Simulation summary

formula & symmetry & theory & remark & alloy formation enthalpy from the R3 parent compounds Ti3S2SeTe3 and Sn3S2SeTe3 [meV/atom] \\
\hline
triclinic SnTi2S2SeTe3 & P1 & LDA & doubtful: it includes the strain energy of another functional's geometry & 37.64 \\